Computed values

PBE0-D3(BJ) predicts that gaseous NI3 has a N-I distance (centre to ligand) of 2.088 Å, an intrinsic atomic orbital charge on the central N of -0.69 e and a Bader charge on the central N of -0.89 e.